Computed values

Q: What does DFT (PBEsol) give for a Zn substitutional on Fe in FeCo₂PtNi₄ (space group Pmmm) (1 in 4)?
A: The average DOS within approximately ±0.4 eV of the Fermi level is 1.139 states/eV per atom, the spin polarisation near the Fermi level is -55.67 %, the total spin moment per cell is 33.03 μ_B and the maximum local spin moment is 2.701 μ_B.

Task: estimate the DFT (PBEsol) result for AgCu₂Al₂In₂ (space group Amm2).
Answer: average DOS within approximately ±0.4 eV of the Fermi level 0.364 states/eV per atom

Task: estimate the optB88-vdW result for a Nb substitutional on Si in fluorite-type CoSi₂ (space group Fm3̄m) (1 in 16).
Answer: average DOS within approximately ±0.4 eV of the Fermi level 0.402 states/eV per atom

Q: What does DFT (PBEsol) give for Ni₆SnSe₂ (space group Cm)?
A: The average DOS within approximately ±0.4 eV of the Fermi level is 0.724 states/eV per atom.